Computed values

gaseous ZnCl(OCH2CF3), name: chloro(2,2,2-trifluoroethoxo)zinc by G0W0@ωB97X-D3(BJ)//ωB97X-D3(BJ) -> vertical ionization energy from occupied level 1 (counted from the HOMO, degenerate levels as one) 11.0 eV
interstitial H near the interface of Si3N4 on Si(111), 3.1 Å into the amorphous Si3N4 from interface 2, bonded to 2 Si at charge +1, bonded to 1 Si at charge -1, Fermi level at the VBM of Si, against H2 molecules by r²SCAN (remark: one site in one model; its depth differs with its charge; not checked against measurements) -> ΔH_f (q = -1) -0.08 eV
TS2 for In–N cleavage in In(NH2)2(NH3)-NHIn(NH2)2(NH3) (InN cluster model) by HF + H3O⁺ in water, 3 further explicit waters, etchant at 1 mol/L, its parts already together, a path on which the metal first binds the new group; at this point: In-N breaks by B3LYP-D4/C-PCM -> internuclear distance of the scissile In–N bond to the leaving group 3.305 angstrom, absolute value of the imaginary frequency 116 cm⁻¹
amorphous In-Zn-O with In:Zn = 5:1, O atom (bonded to 3 In; 2.61 Å from the defect) at two interstitial H from a split H2 (charge 0; as one H on metal and a hydroxyl; the metals nearest to either H are In at 1.8 Å, Zn at 2.3 Å, In at 2.6 Å, In at 2.8 Å and In at 3.2 Å) by r²SCAN (remark: not checked against measurements; a learned potential made the glass; with the core hole its sign may differ) -> initial-state oxygen 1s core-electron binding energy minus its mean value in the film without defects -0.60 eV, initial-state O 1s core-level shift (CLS) from the same atom's binding energy in the pristine structure -0.08 eV
interstitial oxygen near the 4H-SiC(1-100)/SiO2 interface, 0.1 Å into the amorphous SiO2 from interface 2, bonded to 3 Si at charge +2, bonded to 2 Si at charge -2, Fermi level at the VBM of 4H-SiC, against O2 molecules by HISS (remark: one site in one model; not checked against measurements) -> ΔH_f (q = 0) -1.57 eV
gallium arsenide, vacancy–gallium complex (VAs–GaAs), charge 0, spin 1/2, about C1 symmetry, nucleus: As with 4 Ga at 2.40 to 2.51 Å, 3.8 Å from the atom with the most spin by DD-PBE0 on HSE06 geometries -> quadrupole coupling constant e²qQ/h of ⁷⁵As -33.0 MHz, Voronoi spin population of the atom 0.055 electrons
amorphous InGaZnO4 (cooled at 3 K/ps), In atom (with a share of the trapped electrons; neighbours O at 2.12, 2.22, 2.27 and 2.33 Å; nearest metal In at 2.86 Å; 1.78 Å from the defect) at an O vacancy holding one H (charge -1; as H on metal; the missing O was bonded to 2 In and 1 Zn; nearest metals In at 1.8 Å, In at 1.9 Å, Zn at 2.2 Å, Ga at 3.3 Å and Zn at 3.5 Å) by r2SCAN ΔSCF (remark: not checked against measurements; a learned potential made the glass; it may ionize in a larger cell; metals trap two of the electrons, and in HSE06 such forms are almost never as stable as charge +1; without the cell's charged background, about 0.2 eV higher per unit of positive charge) -> E_B(In 3d) − ⟨E_B(In 3d, defect-free film)⟩ -0.60 eV
a-InGaZnO (In:Ga:Zn = 2:1:3), O atom (bonded to 2 In and 2 Zn; 2.54 Å from the defect) at interstitial H (charge -1; as H on metal; nearest metals In at 1.9 Å, In at 2.5 Å, In at 2.5 Å, Zn at 2.5 Å and Ga at 2.7 Å) by HSE06 on r2SCAN geometries (remark: such values missed their lab check; a learned potential made the glass; usually not the lowest form at this charge) -> ¹⁷O QCC (C_Q) 2.06 MHz
the aqueous cleavage of the Hf-N bond of HfF3-NH2 (a cluster model of the oxidised surface of a nitride of Hf) by water, 3 further explicit waters, in pure water, hydrolysis by PBE0-D3(BJ)/SMD//B3LYP-D4 (remark: this method missed its lab check; the change with temperature is unreliable; the metal has fewer neighbors than in many solids, so may react far more easily than its film; the metal may hold too few waters; ωB97M-V's barriers on metals are below measured ones) -> log10(k_Eyring/s⁻¹) per bond at 80 °C in pure water 5.4, log10(k_Eyring/s⁻¹) per bond at 160 °C in pure water 6.7
bond scission of adsorbed AlBr2 that gives AlBr* and Br* on molybdenum (110) by rev-vdW-DF2 (remark: this method missed its lab check; no saddle, as the path falls straight to the products; the top lies below the separated reactants or products) -> peak energy of the proposed reaction pathway with respect to the adsorbed reactant -0.04 eV
tetragonal zirconium trialuminide [I4/mmm], freestanding 1.94-nm-thick (001)-oriented thin film, D023 structure, 13 atomic layers, both faces Al-terminated and cut 2.14 Å above the next Al/Zr layer, 300 K, current along [010] by PBEsol + non-self-consistent spin-orbit coupling on rescaled r2SCAN geometries (remark: not checked against measurements) -> Sharvin conductance per unit width with E_F shifted by -0.2 eV 9.83 G₀/nm, Sharvin conductance per unit width with E_F shifted by -0.1 eV 11.4 G₀/nm, Sharvin conductance per unit width with E_F shifted by +0.1 eV 13.4 G₀/nm, Sharvin conductance per unit width with E_F shifted by +0.2 eV 13.3 G₀/nm
a-InGaZnO (In:Ga:Zn = 1:1:2), O atom (neighbours Zn at 1.88 Å (which has 3 O), Zn at 1.98 Å (4 O), Zn at 2.07 Å (4 O), In at 2.17 Å (6 O); 3.48 Å from the defect) at an O vacancy with one H 4.3 Å away (charge -1; as H on metal; the missing O was bonded to 2 In and 2 Zn; the metals nearest to the vacant site are In at 1.7 Å, Zn at 1.9 Å, Zn at 2.0 Å, Zn at 2.6 Å and Zn at 3.3 Å) by r2SCAN ΔSCF (remark: not checked against measurements; a learned potential made the glass; it may ionize in a larger cell; metals trap two of the electrons, and in HSE06 such forms are almost never as stable as charge +1; includes a lasting rearrangement of the glass; without the cell's charged background, about 0.2 eV higher per unit of positive charge) -> E_B(O 1s) − ⟨E_B(O 1s, defect-free film)⟩ 0.16 eV
cubic scandium oxide [Ia-3], vacancy–vacancy complex (VSc–VO), charge -3, on the Sc site with 6 O at 2.12 Å, atom: O with 3 Sc at 1.97 to 2.08 Å, 2.4 Å from the defect by PBEsol ΔSCF on r2SCAN geometries (remark: such values missed their lab check) -> O 1s BE shift vs. pristine crystal -1.34 eV
bare β-Ga2O3(010), surface Ga atom (bonded to 4 O; 0.1 Å below the adsorbate-free surface's top heavy atom; one of 2 alike) beside reacted SiHMe3 (split into C3H9Si (on O) and H (on Ga)), coverage 0.73 per nm² by r2SCAN ΔSCF on r2SCAN+rVV10 geometries (remark: its lab check passed, but had no case like this; the surface is metastable, as it has a lower form; its calibration, in a metal, may not carry over; other products may be lower) -> E_B(Ga 2p3/2) (adsorbate-free surface E_vac = 0, calibrated to one experimental line) 1123.17 eV
bixbyite indium oxide, oxygen–titanium complex (O_i–Ti_In), charge +2, spin 1/2, on the In site with 6 O at a mean 2.19 Å, about C1 symmetry, nucleus: O with 1 O at 1.31 Å, 1 Ti at 2.13 Å and 1 In at 2.27 Å, part of the defect and with the most spin by HSE06 -> ¹⁷O HFC principal value A_ii (lowest in magnitude) 44.1 MHz, principal component of A(¹⁷O) with the second-largest magnitude 50.0 MHz, principal component of A(¹⁷O) with the largest absolute value -235 MHz, core-polarisation term of the isotropic ¹⁷O HFCC 79.3 MHz
a-InGaZnO (In:Ga:Zn = 3:1:1), Zn atom (bonded to 5 O; 2.95 Å from the defect) at interstitial H (charge -1; as a hydroxyl; nearest metals Zn at 2.5 Å, In at 2.6 Å, In at 2.6 Å, Ga at 2.6 Å and In at 2.9 Å) by HSE06 on r2SCAN geometries (remark: such values missed their lab check; a learned potential made the glass; metals trap two of the electrons, and in HSE06 such forms are almost never as stable as charge +1; includes a lasting rearrangement of the glass) -> ⁶⁷Zn NQCC (C_Q) -22.6 MHz